Formula; Space group; System; Functional; Remark; Result
non-crystalline In–Ga–Zn oxide with [In]:[Ga]:[Zn] = 10:1:1; -; "O atom (bonded to 3 In and 1 Ga; to 2 In and 1 Ga without the defect; 3.93 Å from the defect) at interstitial H (charge +1; as a hydroxyl; nearest metals In at 2.5 Å, In at 2.6 Å, In at 2.8 Å, In at 2.9 Å and In at 2.9 Å)"; r²SCAN; "not checked against measurements; a learned potential made the glass; the structure isn't a minimum in HSE06; includes a lasting rearrangement of the glass; without the cell's charged background, about 0.2 eV higher per unit of positive charge; with the core hole its sign may differ"; "initial-state O 1s core-level binding energy shift relative to the O average in the defect-free film 0.50 eV; initial-state O 1s core-level binding energy shift relative to the same atom in the defect-free structure 0.52 eV"
ZnO; P63mc; substitutional Sb solute on the O site at the (0001) growth fault (I1), charge state -1; r²SCAN; -; "Bader charge on Sb at the site closest to the fault plane -0.65 e; nearest-neighbor distance of Sb on the site nearest the fault plane 2.432 angstrom; Bader charge of Sb far from the fault -0.66 e; nearest-neighbor distance of Sb far from the fault 2.433 angstrom"
isolated slab with 8 metal-atom layers built from bulk P21/c HfO2 in the (-101) orientation; -; +1.5% equibiaxial strain, adsorbate-free; HSE06 on r2SCAN+rVV10 geometries; "not checked against measurements; the k-mesh can miss a band edge"; "ionisation energy (mean of both faces) 7.33 eV; depth of the conduction band minimum below the vacuum level, averaged over both faces 1.51 eV; calculated band gap Eg (counting any surface states) 5.82 eV"
(100) face of Si0.5Ge0.5 with a dimer reconstruction of 2×1 periodicity and one chemisorbed chlorine per dimer atom; -; recoil ejection of GeCl from the surface, kick along the outward normal to the group GeCl as a whole, which has 1 Ge-Ge and 2 Ge-Si bonds to the surface and whose Ge lies 2.07 Å below the highest atom, 1.22 nm² cell at 0 K, one trajectory after a recoil of 7.664 eV; r2SCAN molecular dynamics; -; "ΔE_pot at 15.04 fs 0.87 eV; ΔE_pot at 30.61 fs 2.45 eV; ΔE_pot at 48.22 fs 3.70 eV; ΔE_pot at 72.8 fs 4.44 eV; ΔE_pot at 96.65 fs 4.81 eV; ΔE_pot at 124.47 fs 5.22 eV"